Calculated properties

## TaRuB (space group Pmma), (311) slab
r2SCAN+rVV10 results
work function: 4.80 eV

## Sr4Nb3O10 (space group P2_1/c), (001) slab
r2SCAN+rVV10 results
work function: 2.30 eV

## Hf5MnRu4 (space group P4/mmm), (110) slab
DFT (r2SCAN) results
work function: 4.35 eV

## Ta2ReTc (space group Fm-3m), (211) slab
DFT (r2SCAN) results
work function: 4.01 eV

## MoCoP2 (space group P63/mmc), (10-10) surface, no spin
DFT (r2SCAN) results
work function: 5.00 eV

## Lu5NiPb3 (space group P6_3/mcm), (11-20) slab, spin polarisation off
r2SCAN+rVV10 results
work function: 3.94 eV

## Pd5GaAs (space group P4/mmm), (113) slab
DFT (r2SCAN) results
work function: 4.85 eV

## SrAuIn2 (space group Cmcm), (112) slab
DFT (r2SCAN) results
work function: 3.49 eV

## CoBe3 (space group I4/mmm), (112) surface
DFT (r2SCAN) results
work function: 5.14 eV

## RhGa3 (space group P42/mnm), (111) surface
DFT (r2SCAN) results
work function: 4.53 eV

## CoNiSi2 (space group P21/m), (11-1) surface, no spin
DFT (r2SCAN) results
work function: 4.72 eV

## Gd3Pt4Zn4 (space group Immm), (011) surface
DFT (r2SCAN) results
work function: 3.32 eV